DFT results

With r2SCAN, we obtain for YAgSe2 (Pnma, orthorhombic) a net magnetic moment of 0.0 μB per atom.
With r2SCANh, we obtain for LiB3N (P-3m1, trigonal) a net magnetic moment of 0.0 μB per atom.